First-principles data

When an aluminum-for-tantalum substitution in B-tantalum(V) oxide (with the pure elements as reservoirs) is calculated with HSE06 (remark: a hybrid suits this metal reservoir poorly; not checked against measurements), the formation energy for EF in the middle of the band gap is 2.94 eV, the equilibrium charge state for a mid-gap Fermi level is -2 e, the formation energy at the VBM for charge state 0 is 5.26 eV, the formation energy at the VBM for charge state -1 is 6.45 eV and the formation energy at the VBM for charge state -2 is 7.70 eV. When 4H hexagonal BiScO3 (stress-free) is calculated with r2SCAN+rVV10 (remark: not checked against measurements; the 4H hexagonal cell's phonons weren't tested), the energy relative to perovskite is 384.9 meV per formula unit. We ran PBEsol on the B step (close-packed, with a triangular microfacet) on the (111) surface of CoSi2 (fluorite structure, unreconstructed, terrace ending in a whole Si-Co-Si layer, one layer high, from the vicinal (331) surface with terraces 7.6 Å wide, lowest-energy edge termination in PBEsol at midway chemical potentials, whose least coordinated atom is Co with 6 neighbours, stoichiometric) (remark: such dipoles came out smaller than the few measured ones) and found that its step-edge dipole p_step per unit cell along the step (positive if the work function drops) is 0.146 D. When the initial uptake of bis(ethylcyclopentadienyl)ruthenium with no inhibitor on wurtzite CoO(0001) with 5.7 bridging OH per nm² (a model of cobalt's native oxide) versus methylated amorphous SiO2 (a model of SiOCH), with 2.8 Si-CH3 and 1.4 OH per nm² (precursor at 10 Pa) is calculated with transition-state theory on HSE06-D3(BJ)//r2SCAN+rVV10 (no better than guessing on published processes) (remark: r2SCAN+rVV10 missed its lab check on sticking probabilities; first steps on ideal surfaces, not a film's selectivity; one patch of a glass that a learned potential made; the slab may have a lower form; this approach missed its lab check on selectivity; uptake on SiOCH may be too high; uptake on oxidised Co may be too high), the log10 of the uptake rate on oxidised Co over that on SiOCH at 250 °C is 12.1 and the log10 of the uptake rate on oxidised Co over that on SiOCH at 350 °C is 9.5. We ran RPBE at r2SCAN's lattice on Sc on Hf's site next to interstitial H in HfZrO4 in Pc (polar orthorhombic phase, Hf and Zr in alternate (001) planes, charge 0, C1 symmetry, local vibrational mode: the 2nd highest of 3, a bend or wag of H across its bond to O) and found that its vibrational frequency in the harmonic approximation is 863 cm⁻¹. When the reaction Cu(dmap)2* → Cu(dmap)* + dmap* on Cu(111) (dmap: 1-dimethylamino-2-propoxide) is calculated with harmonic transition-state theory on rev-vdW-DF2 (remark: this method missed its lab check on barriers; the saddle has no imaginary mode on a rigid slab), the log10 kf(200 °C) in s⁻¹ is 9.4, the log10 kf(300 °C) in s⁻¹ is 9.9, the log10 kf(400 °C) in s⁻¹ is 10.2, the log10(k_rev/s⁻¹) at 300 °C, per site at unit coverages is 6.7 and the log10 of the reactive sticking coefficient at 300 °C is 0.0. When the gas-phase dissociation RuCl(CO)⁻ → Ru(CO)⁻ + Cl is calculated with ωB97M-V//ωB97X-D3(BJ) (remark: not checked against measurements; unsure, as CCSD(T) disagrees), the ΔE of dissociation at 0 K is 5.08 eV. We ran harmonic transition-state theory on r2SCAN+rVV10//rev-vdW-DF2 on the dissociation of Si(CH3)3(OC(CH3)(CHC(CH3)(O)))* into Si(CH3)2(OC(CH3)(CHC(CH3)(O)))* and CH3* on Mo(110) (remark: the same calculation in rev-vdW-DF2 missed its lab check on barriers; it probably has a faster way to split; only an estimate, as no saddle converged) and found that its log10 kf(200 °C) in s⁻¹ is 8.7, its log10 kf(300 °C) in s⁻¹ is 9.3, its log10 kf(400 °C) in s⁻¹ is 9.7, its log10(k_rev/s⁻¹) at 300 °C, per site at unit coverages is 2.1 and its log10 of the reactive sticking coefficient at 300 °C is 0.0. We ran RPBE//PBE0-D3(BJ) on the gas-phase reaction Al(CH3)2F → Al(CH3)2 + F (remark: not checked against measurements) and found that its 298 K enthalpy of reaction is 636.9 kJ mol⁻¹. We ran PBEsol on Ni_4 cluster on monolayer WS2 (unreacted with the surface) (remark: the same calculation in r2SCAN+rVV10 missed its lab check) and found that its energy of the heaped or upright form less the flat-lying form is 0.52 eV. When the product-side complex on the gas-phase ligand-exchange pathway from HfCl4 + AlI3 to HfCl3I + AlClI2 (singlet) is calculated with PW6B95-D3(BJ)//ωB97X-D3(BJ) (remark: not checked against measurements), the H_rel (298 K, separated reactants as zero) is -96.3 kJ mol⁻¹. When Be on Mg's site in MgO in Fm-3m is calculated with r²SCAN, the r_min(Be–O), charge state q = +1 is 1.62 Å and the magnitude of the Be displacement from its lattice site for defect charge +1 is 0.64 Å. We ran r2SCAN+rVV10 on an N dangling bond (backed by two Ga and one Al) near the interface of Si3N4 on the polar faces of Al0.25Ga0.75N (1.0 Å into the Al0.25Ga0.75N from interface 2, the N face, (000-1), of Al0.25Ga0.75N against Si3N4, total charge 0, reaction: N-H + H′2 → N-H′ + HH′) (remark: one path at one site in one model; an end point may not be fully relaxed; the path dips below its end; not checked against measurements) and found that its final-state energy EFS measured from the neutral passivated site and gas-phase H2 at infinite separation is 0.72 eV. We ran PBEsol at r2SCAN's lattice on hydrogen at an interstitial site in sapphire (aluminium oxide) (charge +1, C1 symmetry) and found that its bond length r(H–O) in the defect centre is 1.025 Å and its H···A distance (A = nearest acceptor faced by the defect H, here O) is 1.657 Å. We ran RPBE + transition-state theory with r2SCAN vibrations on the silicon vacancy in tantalum disilicide in #180 (remark: the same calculation in r2SCAN missed its lab check on diffusion in compounds) and found that its log₁₀(Dd / cm² s⁻¹) of the defect itself at 300 °C, perpendicular to the c axis is -6.7. When one impact of a neutral 5 eV Cl atom on adsorbate-free buckled-dimer Si(100)-p(2×2) surface (incident along the normal, aimed at a point 0.1 Å from the highest Si atom, on a line that passes 0.10 Å from Si at the top and 1.82 Å from Si 1.4 Å below the top, slab at 0 K, at the moment of the greatest force on the projectile) is calculated with r2SCAN+rVV10 on r2SCAN geometries (remark: not checked against measurements; one trajectory, not a mean), the potential energy U, with U = 0 for the slab at rest and the projectile infinitely far away is 0.16 eV. When an O atom (bonded to 2 In and 1 Zn at 1.89 to 2.14 Å) in a-InGaZnO4 cooled at a rate of 3 × 10¹² K/s (defect-free, quenched sample 4) is calculated with LAK on r2SCAN geometries (remark: such values missed their lab check; a learned potential made the glass), the C_Q(¹⁷O) is 5.06 MHz. We ran r²SCAN on Ca solute atom at an Ru lattice site, coherent TB on (111), in ruthenium metal in #225 (remark: this method missed its lab check; the reference site may not be converged) and found that its change in fault energy per 1% of sites, estimated for a dilute random solid solution is 7.7 mJ/m². When an In atom (bonded to 6 O at 2.13 to 2.53 Å) in amorphous 4:2:3 indium-gallium-zinc oxide (defect-free, quenched sample 3) is calculated with r2SCAN with semicore states (remark: such values missed their lab check, which had only other elements; a learned potential made the glass), the ¹¹⁵In quadrupolar coupling constant C_Q is -200 MHz. We ran scalar-relativistic LDA on a neutral Mg atom interacting with a neutral Zr atom in vacuum (lowest electronic state found, head-on collision, by centre-of-mass energy) (remark: not checked against measurements) and found that its r_min at 1000 eV is 0.4966 Å and its r_min at 3000 eV is 0.3248 Å. When the band of the less bonded N-H stretch of hydrogen-bonded NH2 bonded to Ga (3 modes per cell) on GaN(0001) with a full mixed monolayer on the first-layer Ga atoms (75% NH2, 25% NH3) (1.0 nm² cell) is calculated with r2SCAN+rVV10 (remark: the slab has an unscreened polarization field), the bond length averaged over the stretching bonds is 1.017 Å, the Cartesian force constant of the bonded pair projected onto the bond axis is 39.7 eV/Å² and the dHB(H···N) is 2.34 Å. We ran one-shot HSE06 on r2SCAN+rVV10 orbitals and geometries on a freestanding rutile-type GeO2 (P42/mnm) nanosheet with (101) faces and a thickness of 6 cation layers (2×1 cell, with 1 H2O taken up on each face per 46 Å² cell) (remark: not checked against measurements; sensitive to the arrangement of H) and found that its Δ(E_vac − E_VBM) relative to the bare film (bulk VBM, mean of the two faces) is 0.10 eV. When a sodium-for-zinc substitution in zinc-blende ZnTe (in the growth that favours it most, with chemical potentials relative to the elements of -1.62 eV for Na and -0.99 eV for Zn) is calculated with r2SCAN+rVV10 with HSE06 band edges + a hydrogenic model with r2SCAN's band mass (remark: not checked against measurements), the formation energy at the VBM for charge state 0 is 1.59 eV. When a Zn atom (bonded to 4 O at 1.95 to 2.05 Å) in amorphous In-Ga-Zn oxide (In:Ga:Zn = 1:3:2) (defect-free, quenched sample 1) is calculated with LAK on r2SCAN geometries (remark: such values missed their lab check; a learned potential made the glass), the ⁶⁷Zn quadrupole coupling C_Q (eQV_zz/h) is 21.1 MHz.